Computed values

trigonal Sn2W2S7Se (space group P3m1)
functional: r²SCAN
remark: doubtful: it includes the strain energy of another functional's geometry
formation energy from the elements: -0.4 eV per atom

In2Ga2Se3Te (space group R3m)
functional: r²SCAN+D3(BJ)
remark: doubtful: it includes the strain energy of another functional's geometry
formation energy from the elements: -0.5 eV per atom

monoclinic Ge3SiO8 (space group P2/m)
functional: PBEsol
formation energy from the elements: -2.0 eV per atom

monoclinic ZrTa2C3 (space group P21/m)
functional: PBEsol
formation energy from the elements: -0.8 eV per atom

monoclinic Pr2NiCuAl2 (space group Pm)
functional: PBE
formation energy from the elements: -0.4 eV per atom

hexagonal Zr3Se (space group P6322)
functional: PBE
formation energy from the elements: -0.4 eV per atom

hexagonal TiMo3N4 (space group P-6m2)
functional: PBEsol
formation energy from the elements: -0.9 eV per atom

LuTaO4 (space group Pc)
functional: PBEsol
remark: doubtful: it includes the strain energy of another functional's geometry
formation energy from the elements: -3.3 eV per atom

rhombohedral Ge3Si2 (space group R3m)
functional: RPBE
remark: doubtful: it includes the strain energy of another functional's geometry
formation energy from the elements: 0.0 eV per atom

YN (space group P63/mmc)
functional: LDA
remark: doubtful: it includes the strain energy of another functional's geometry
formation energy from the elements: -2.0 eV per atom
experimental value: YN (fcc, Fm-3m): formation enthalpy -71.5 kcal/mol (298 K)

hexagonal Tl5AgSe3 (space group P-62m)
functional: r²SCAN
remark: doubtful: it includes the strain energy of another functional's geometry
formation energy from the elements: -0.3 eV per atom

tetragonal Ba2SrZr3O9 (space group P4/mmm)
functional: LAK
remark: doubtful: it includes the strain energy of another functional's geometry
formation energy from the elements: -3.6 eV per atom

tetragonal Pt3Ni3Sn2 (space group P-4m2)
functional: vdW-DF-C09
formation energy from the elements: -0.3 eV per atom

monoclinic Ti2RuCu (space group P21/m)
functional: r²SCAN
formation energy from the elements: -0.2 eV per atom

monoclinic InGaBN3 (space group Cm)
functional: MACE-MPA-0 (machine-learned potential)
formation energy from the elements: -0.2 eV per atom

rhombohedral CdZnAsBr (space group R3m)
functional: PBE+D3(BJ)
formation energy from the elements: -0.3 eV per atom